compound  space group  functional  result
CaLaFeSbO6  P1  r²SCAN+U  largest atomic moment 3.43 μB; magnetisation 0.00 T; lead of parallel spins over the best other order -9 meV per magnetic atom
InSb2Se3  C2/m  r²SCAN+rVV10  volume 31.6 Å³ per atom
Ti2AlSb3(001) surface  P-4m2  RPBE  adsorption energy of Cl by RPBE -0.396 eV
RbBaTaS4  Pnma  HSE06  calculated band gap 3.42 eV